First-principles data

Compound & Space group & Case & Method & Remark & Result \\
\hline
α-Al2O3 & R-3c & interstitial H next to interstitial H, charge +1, spin 1/2, about C1 symmetry, nucleus: H with 1 O at 1.06 Å and 1 H at 1.14 Å, part of the defect, 1.14 Å from the atom with the most spin & HSE06 hybrid DFT & this charge is never the stable one & isotropic ¹H hyperfine coupling a 47.2 MHz; axial ¹H hyperfine coupling b (A∥ = a + 2b) 47.0 MHz; net spin on the atom (in its Voronoi cell) 0.083 electrons; net s spin on the atom (in its PAW sphere) 0.015 electrons; net p spin on the atom (in its PAW sphere) 0.024 electrons \\
alpha-quartz SiO$_2$ & P3$_2$21 & pair made of interstitial F and interstitial H, charge +1, spin 1/2, about C1 symmetry, nucleus: H with 1 O at 1.01 Å, part of the defect, 4.11 Å from the atom with the most spin & HSE06 hybrid DFT & HSE06, which gave the structure, may spread the hole too far & isotropic ¹H hyperfine coupling a 0.89 MHz; axial ¹H hyperfine coupling b (A∥ = a + 2b) 1.10 MHz; net spin on the atom (in its Voronoi cell) 0.000 electrons \\
monoclinic HfO$_2$ & P2$_1$/c & pair made of interstitial H and interstitial N, charge +1, spin 1/2, about C1 symmetry, nucleus: H with 1 N at 1.05 Å and 1 Hf at 2.48 Å, part of the defect, 1.05 Å from the atom with the most spin & r2SCAN on HSE06 geometries & this charge is never the stable one & isotropic ¹H hyperfine coupling a -45.0 MHz; axial ¹H hyperfine coupling b (A∥ = a + 2b) 23.9 MHz; net spin on the atom (in its Voronoi cell) 0.034 electrons \\
4H-SiC & - & pair made of interstitial H and interstitial H, 4H polytype, charge -1, spin 1/2, about C1 symmetry, nucleus: H with 4 Si at 1.79 to 1.83 Å, part of the defect, 3.81 Å from the atom with the most spin & r2SCAN on HSE06 geometries & this charge is never the stable one & isotropic ¹H hyperfine coupling a 25.9 MHz; axial ¹H hyperfine coupling b (A∥ = a + 2b) 1.07 MHz; net spin on the atom (in its Voronoi cell) 0.012 electrons \\
sinoite (Si$_2$N$_2$O) & - & interstitial H, charge 0, spin 1/2, about Cs symmetry, nucleus: H with 2 O at 2.34 to 2.44 Å and 2 N at 2.55 Å, part of the defect and with the most spin & DD-PBE0 on HSE06 geometries & this charge is never the stable one & isotropic ¹H hyperfine coupling a 1423 MHz; axial ¹H hyperfine coupling b (A∥ = a + 2b) -1.10 MHz; net spin on the atom (in its Voronoi cell) 0.860 electrons \\